Simulation summary

When oxygen on the nitrogen site in wurtzite aluminum nitride [P63mc, No. 186] (direction-averaged, q = +1, n_def = 1e20 cm⁻³, carrier-phonon scattering not included) is calculated with HSE06 (partly with r2SCAN force constants) + T-matrix and Boltzmann transport (remark: the same calculation in r2SCAN missed its lab check on dopants that give free carriers), the lattice thermal conductivity at 300 K (with only the defect's mass change) is 339 W/(m K).
When sodium on the silicon site in 4H-silicon carbide [P63mc, No. 186] (4H structure, k site of the Si sublattice, defect charge -3, 1e20 defects per cm³, phonon-carrier scattering excluded, isotropic average) is calculated with r2SCAN + T-matrix and Boltzmann transport (remark: this method missed its lab check on dopants that give free carriers; the defect's scattering is probably a little low), the lattice thermal conductivity at 300 K (with only the defect's force-constant change) is 215 W/(m K).
When aluminum on the germanium site in rutile germanium dioxide (direction-averaged, q = -1, n_def = 1e20 cm⁻³, carrier-phonon scattering not included) is calculated with PBEsol (partly with r2SCAN force constants) + T-matrix and Boltzmann transport (remark: the same calculation in r2SCAN missed its lab check on dopants that give free carriers; the defect's scattering is probably a little low), the lattice thermal conductivity at 300 K (with only the defect's force-constant change) is 43.4 W/(m K).
We ran HSE06 (partly with r2SCAN force constants) + T-matrix and Boltzmann transport on H on O's site in monoclinic HfO2 [P21/c] (threefold O site, charge -1, H relaxed off the site, no free-carrier scattering, 1e20 defects/cm³, axes a < b < c) (remark: the same calculation in r2SCAN missed its lab check on dopants that give free carriers; the defect's scattering is probably a little low; the change in the bonds probably reaches beyond the atoms calculated; the host's anharmonic force constants fit less well than usual; rough, as an atom is too loosely held to be harmonic) and found that its lattice thermal conductivity at 300 K (along a) is 10.1 W/(m K), its lattice thermal conductivity at 300 K (along b) is 10.4 W/(m K) and its lattice thermal conductivity at 300 K (perpendicular to a and b) is 8.83 W/(m K).
When Ge on As's site in zinc-blende AlAs [F-43m] (charge -1, no free-carrier scattering, 1e20 defects/cm³) is calculated with r2SCAN + T-matrix and Boltzmann transport (remark: this method missed its lab check on dopants that give free carriers; the defect's scattering is probably a little low; the change in the bonds probably reaches beyond the atoms calculated), the lattice thermal conductivity at 300 K (with only the defect's force-constant change) is 81.4 W/(m K).
We ran r2SCAN + T-matrix and Boltzmann transport on As on P's site in zinc-blende GaP [F-43m] (neutral, 1e20 defects/cm³) (remark: this method missed its lab check) and found that its lattice thermal conductivity at 300 K (free paths limited by boundaries to 20 nm) is 7.29 W/(m K), its lattice thermal conductivity at 300 K (free paths limited by boundaries to 100 nm) is 17.7 W/(m K) and its lattice thermal conductivity at 300 K (free paths limited by boundaries to 1000 nm) is 39.3 W/(m K).
When Ta on Si's site in zinc-blende GeSi [F-43m] (ordered model, charge +1, Ta relaxed off the site, like an interstitial beside a vacancy, no free-carrier scattering, 1e20 defects/cm³) is calculated with r2SCAN + T-matrix and Boltzmann transport (remark: this method missed its lab check on dopants that give free carriers; the real, disordered material conducts heat much less well), the lattice thermal conductivity at 300 K (free paths limited by boundaries to 20 nm) is 5.66 W/(m K), the lattice thermal conductivity at 300 K (free paths limited by boundaries to 100 nm) is 9.06 W/(m K) and the lattice thermal conductivity at 300 K (free paths limited by boundaries to 1000 nm) is 14.2 W/(m K).
When the oxygen monovacancy (V_O) in rhombohedral ZnInGaO4 (indium gallium zinc oxide) [R3m, No. 160] (ordered structure, O site coordinated by 1 Ga and 3 Zn, neutral charge state, defect concentration 1×10²⁰ cm⁻³, directionally averaged) is calculated with r2SCAN + T-matrix and Boltzmann transport (remark: this method missed its lab check; the real, disordered material conducts heat much less well; a lower structure may have been missed; this charge state may not be the stable one), the lattice thermal conductivity at 300 K (free paths limited by boundaries to 20 nm) is 4.83 W/(m K), the lattice thermal conductivity at 300 K (free paths limited by boundaries to 100 nm) is 7.86 W/(m K) and the lattice thermal conductivity at 300 K (free paths limited by boundaries to 1000 nm) is 12.9 W/(m K).
When arsenic on the nitrogen site in cubic BN (boron nitride) [F-43m, No. 216] (charge state +2, free-carrier scattering neglected) is calculated with r2SCAN + T-matrix and Boltzmann transport (remark: this method missed its lab check on dopants that give free carriers; the defect's scattering is probably a little low; rough, as it's largely extrapolated to long waves; rough, as its electronic state depends on the k-points; the force constants are rough), the lattice thermal conductivity at 300 K (1e21 defects/cm³) is 66.5 W/(m K).
We ran r2SCAN + Boltzmann transport (3- and 4-phonon and isotope scattering) on β-gallium oxide (spherical average) (remark: not checked against measurements) and found that its lattice thermal conductivity at 300 K (free paths limited by boundaries to 20 nm) is 6.16 W/(m K), its lattice thermal conductivity at 300 K (free paths limited by boundaries to 100 nm) is 10.2 W/(m K) and its lattice thermal conductivity at 300 K (free paths limited by boundaries to 1000 nm) is 15.5 W/(m K).
When interstitial silicon in cubic C (carbon) [Fd-3m, No. 227] (q = -1, 1 unpaired spin, defect density 1e20 cm⁻³, without phonon-carrier scattering) is calculated with HSE06 (partly with r2SCAN force constants) + T-matrix and Boltzmann transport (remark: the same calculation in r2SCAN missed its lab check on dopants that give free carriers; leaves out scattering by the defect's spin or reorientation; from a small supercell, whose images affect the defect strongly), the lattice thermal conductivity at 300 K (with only the defect's force-constant change, as if it had no mass) is 704 W/(m K).
We ran HSE06 (partly with r2SCAN force constants) + T-matrix and Boltzmann transport on germanium on the silicon site in beta-silicon nitride (defect conc. 1E20/cm³, charge 0) (remark: the same calculation in r2SCAN missed its lab check; this method makes the pure crystal's conductivity far too high) and found that its lattice thermal conductivity at 300 K (perpendicular to c) is 83.8 W/(m K) and its lattice thermal conductivity at 300 K (along c) is 155 W/(m K).
We ran HSE06 (partly with r2SCAN force constants) + T-matrix and Boltzmann transport on tungsten on the indium site in zinc blende indium phosphide (defect density 1e20 cm-3, +1 charge state, 2 unpaired spins, electron-phonon scattering not included) (remark: the same calculation in r2SCAN missed its lab check on dopants that give free carriers; the defect's scattering is probably a little low; leaves out scattering by the defect's spin or reorientation) and found that its lattice thermal conductivity at 300 K (with only the defect's force-constant change) is 41.2 W/(m K).
We ran r2SCAN + T-matrix and Boltzmann transport on Sc on Ga's site in wurtzite GaN [P63mc] (neutral, 1e20 defects/cm³, averaged over directions) (remark: this method missed its lab check) and found that its lattice thermal conductivity at 300 K (free paths limited by boundaries to 20 nm) is 19.6 W/(m K), its lattice thermal conductivity at 300 K (free paths limited by boundaries to 100 nm) is 51.0 W/(m K) and its lattice thermal conductivity at 300 K (free paths limited by boundaries to 1000 nm) is 106 W/(m K).
We ran r2SCAN + T-matrix and Boltzmann transport on zinc on the aluminum site in corundum (alumina) (direction-averaged, q = -1, n_def = 1e20 cm⁻³, carrier-phonon scattering not included) (remark: this method missed its lab check on dopants that give free carriers; the defect's scattering is probably a little low) and found that its lattice thermal conductivity at 300 K (free paths limited by boundaries to 20 nm) is 11.5 W/(m K), its lattice thermal conductivity at 300 K (free paths limited by boundaries to 100 nm) is 18.1 W/(m K) and its lattice thermal conductivity at 300 K (free paths limited by boundaries to 1000 nm) is 26.3 W/(m K).
We ran r2SCAN + T-matrix and Boltzmann transport on the oxygen monovacancy (V_O) in wurtzite beryllium oxide (direction-averaged, q = +2, n_def = 1e20 cm⁻³, carrier-phonon scattering not included) (remark: this method missed its lab check on dopants that give free carriers; the defect's scattering is probably a little low; a lower structure may have been missed; this charge state may not be the stable one) and found that its lattice thermal conductivity at 300 K (free paths limited by boundaries to 20 nm) is 39.0 W/(m K), its lattice thermal conductivity at 300 K (free paths limited by boundaries to 100 nm) is 77.7 W/(m K) and its lattice thermal conductivity at 300 K (free paths limited by boundaries to 1000 nm) is 123 W/(m K).
When a substitutional bromine atom in diamond cubic silicon (charge state +1, free-carrier scattering neglected) is calculated with r2SCAN + T-matrix and Boltzmann transport (remark: this method missed its lab check on dopants that give free carriers; rough, as its electronic state depends on the k-points), the lattice thermal conductivity at 300 K (1e17 defects/cm³) is 163 W/(m K), the lattice thermal conductivity at 300 K (1e18 defects/cm³) is 155 W/(m K), the lattice thermal conductivity at 300 K (1e19 defects/cm³) is 124 W/(m K) and the lattice thermal conductivity at 300 K (1e20 defects/cm³) is 62.5 W/(m K).
When hafnium on the indium site in zinc blende indium arsenide [F-43m, No. 216] (defect charge +1, concentration 1e20 cm⁻³, carrier-phonon scattering not included) is calculated with HSE06 (partly with r2SCAN force constants) + T-matrix and Boltzmann transport (remark: the same calculation in r2SCAN missed its lab check on dopants that give free carriers), the lattice thermal conductivity at 300 K (with only the defect's mass change) is 21.6 W/(m K).
We ran HSE06 (partly with r2SCAN force constants) + T-matrix and Boltzmann transport on germanium on the arsenic site in c-boron arsenide (charge state -1, free-carrier scattering neglected) (remark: the same calculation in r2SCAN missed its lab check on dopants that give free carriers; the change in the bonds probably reaches beyond the atoms calculated) and found that its lattice thermal conductivity at 300 K (1e17 defects/cm³) is 1620 W/(m K), its lattice thermal conductivity at 300 K (1e18 defects/cm³) is 1610 W/(m K), its lattice thermal conductivity at 300 K (1e19 defects/cm³) is 1480 W/(m K), its lattice thermal conductivity at 300 K (1e20 defects/cm³) is 920 W/(m K) and its lattice thermal conductivity at 300 K (1e21 defects/cm³) is 322 W/(m K).
We ran PBEsol (partly with r2SCAN force constants) + T-matrix and Boltzmann transport on In on Sn's site in rutile SnO2 [P42/mnm] (charge -1, no free-carrier scattering, 1e20 defects/cm³) (remark: the same calculation in r2SCAN missed its lab check on dopants that give free carriers; the defect's scattering is probably a little low) and found that its lattice thermal conductivity at 300 K (perpendicular to c) is 31.2 W/(m K) and its lattice thermal conductivity at 300 K (along c) is 45.9 W/(m K).
We ran r2SCAN + T-matrix and Boltzmann transport on C on Mg's site in MgO [Fm-3m] (charge +2, C relaxed off the site, no free-carrier scattering, 1e20 defects/cm³) (remark: this method missed its lab check on dopants that give free carriers; the defect's scattering is probably a little low) and found that its lattice thermal conductivity at 300 K (with only the defect's force-constant change) is 35.4 W/(m K).
We ran PBEsol (partly with r2SCAN force constants) + T-matrix and Boltzmann transport on selenium on the oxygen site in c-indium oxide (defect conc. 1E20/cm³, charge 0) (remark: the same calculation in r2SCAN missed its lab check) and found that its lattice thermal conductivity at 300 K (free paths limited by boundaries to 20 nm) is 3.12 W/(m K), its lattice thermal conductivity at 300 K (free paths limited by boundaries to 100 nm) is 4.82 W/(m K) and its lattice thermal conductivity at 300 K (free paths limited by boundaries to 1000 nm) is 7.89 W/(m K).
When silicon on the aluminum site in zinc blende aluminum antimonide (defect charge +1, concentration 1e20 cm⁻³, carrier-phonon scattering not included) is calculated with PBEsol (partly with r2SCAN force constants) + T-matrix and Boltzmann transport (remark: the same calculation in r2SCAN missed its lab check on dopants that give free carriers; the defect's scattering is probably a little low), the lattice thermal conductivity at 300 K (with only the defect's force-constant change) is 34.6 W/(m K).